SevenNet-l3i5 (machine-learned potential) run on potassium magnesium hydride (KMgH3) [Pm-3m], under biaxial strain of -0.75% in the (001) plane (remark: without LO-TO splitting) finished: top zone-centre optical mode = 951 1/cm
PBE+U run on BiCrVO6 [P42nm] finished: formation enthalpy = -2.00 eV atom⁻¹
r2SCAN meta-GGA run on ZrTiSn2S8 [C2/m] finished: CBM effective mass = 0.27 mₑ
PBE+D3(BJ) run on Sn2S2TeSe [P3m1] finished: volume per atom = 25.2 Å³ per atom
SevenNet-0 (machine-learned potential) run on In4GaP3Sb2 [R3m], -1.5% biaxial strain in the (11-20) plane finished: volume per atom = 28.6 Å³ per atom
DFT (PBE) run on Ca2Fe7AsP3 [Pmn21] finished: theoretical k-mesh bandgap (can be wider than the actual bandgap, values under 0.1 eV given as 0) = 0.00 eV
PBE+D3(BJ) run on InN [F-43m] finished: GH = 51.30 GPa, VRH Young's modulus = 135.8 GPa, E − EWZ = 9.48 meV/atom, ν_VRH = 0.323, Vickers hardness (empirical model) = 7.746 GPa, longitudinal wave speed cL in a polycrystal = 5.381 km/s; vs measured: InN (P63mc): Vickers hardness 11.2 GPa
r²SCAN+rVV10 run on Ba2TiPbO6 [Amm2] finished: volume per atom = 14.4 Å³ per atom